DFT results

Task: estimate the DFT-r2SCAN result for NaHg₂ in P6/mmm.
Answer: ratio of the two largest principal plasma energies (smaller/larger) 0.79

Task: estimate the DFT-r2SCAN result for K₃Au₃P₂ in R-3m.
Answer: atomic volume 26.9 Å³ per atom

Q: What does DFT-r2SCAN give for ZrBeSi in P-6m2?
A: The atomic volume is 14.5 Å³ per atom.

Task: estimate the DFT-r2SCAN result for Na2Pb2O3 in R32 (remark: without LO-TO splitting).
Answer: highest optical phonon frequency at Γ 577 cm⁻¹

Q: What does r²SCAN+rVV10 give for ZnAu₂Br₄ in Ima2?
A: The atomic volume is 28.7 Å³ per atom.

Task: estimate the a calculation of effective masses (r²SCAN on HSE06's structure, without spin-orbit coupling) result for Pb₂InNbO₆ in Imm2.
Answer: minimum eigenvalue of the hole effective-mass tensor 0.48 mₑ, maximum eigenvalue of the hole effective-mass tensor 1.45 mₑ, vertical energy spacing from the valence band edge to the next band below 0.41 eV, minimum energy separation to the next conduction band for states near the CBM 0.60 eV and smallest energy separation to the next band among states near the valence band maximum 0.28 eV

Task: estimate the r²SCAN+rVV10 result for CaPbTi2O6 in Pmc21.
Answer: magnetic moment 0.00 μB/atom

Task: estimate the DFT-r2SCAN result for CsZrBrCl₆ in P-1.
Answer: calculated energy gap 2.32 eV

In experiments on PbClF (P4/nmm), the refractive index is 2.15 (single crystal, at 420 nm).
Q: What does HSE06, of the electrons alone, at long wavelengths give for PbClF in Pnma?
A: The refractive index anisotropy (Δn) is 0.024 and the refractive index (RI) is 1.979.

Task: estimate the DFT-PBEsol result for BaAc₂BeO₅ in I4/mcm.
Answer: εs 27.6

Q: What does r²SCAN+rVV10 give for Hg3ZrTe2Br6 in R-3m?
A: The atomic volume is 33.7 Å³ per atom.

Q: What does r²SCAN with independent particles and HSE06's gap, where absorption reaches 1 per μm give for K₅InB₆O₁₂ in C2?
A: The E(α = 1 μm⁻¹) is 4.22 eV.

Q: What does DFT-r2SCAN give for NbNi2Rh in Pmmn?
A: The E_f is -0.38 eV per atom.

Q: What does r²SCAN with spin-orbit coupling give for Rb2InSbO3 in R3m?
A: The VBM spin splitting (r2SCAN) is 2 meV, the Rashba spin-orbit coupling strength at the top of the valence band in r2SCAN is 0.14 eV Å, the r2SCAN share of the spin texture along one axis near the VBM is 50 %, the overall single-axis fraction of the VBM spin texture (r2SCAN) is 50 % and the conduction-band-edge spin splitting calculated with r²SCAN is 1 meV.

Q: What does DFT-r2SCAN give for Li₂PtGe in F-43m?
A: The imaginary part of the interband dielectric function averaged over 800–2500 nm is 17.2, the volume-normalized absorption cross-section of a small spherical particle in water, averaged over λ = 700–1350 nm is 1.9 μm² per μm³ and the volume-normalized absorption cross-section of a small spherical particle in water, averaged over λ = 400–700 nm is 46.9 μm² per μm³.

Q: What does r²SCAN+rVV10 give for 3R-Nb₂CS₂?
A: The photon-energy span of the hyperbolic band is 0.83 eV, the CIELAB chroma is 6, the L* value is 65, the a* value is -3, the b* is -6 and the minimum plasma energy over polarizations is 1.82 eV.